First-principles data

compound  symmetry  method  volume per atom [Å³/atom]
intermetallic La$_{2}$Ru$_{3}$Ga$_{5}$  Ibam  r²SCAN  18.9
intermetallic Sc$_{3}$MgPd$_{2}$  P4/mmm  r²SCAN  19.6
Sr$_{4}$SBr$_{6}$  P4$_{2}$/nmc  r²SCAN+rVV10  33.7
A15 AlV$_{3}$  -  r²SCAN  14.2
magnesium zirconium oxide MgZr$_{6}$O$_{12}$  R-3  r²SCAN  11.7
La$_{3}$Cr$_{2}$CmV$_{2}$O$_{12}$  Pmm2  r²SCAN+U  11.8
lithium calcium copper arsenide Li$_{2}$CaCu$_{2}$As$_{2}$  R-3m  r²SCAN  16.8
potassium copper gold chloride K$_{3}$CuAu$_{2}$Cl$_{9}$  P-3m1  r²SCAN+rVV10  24.2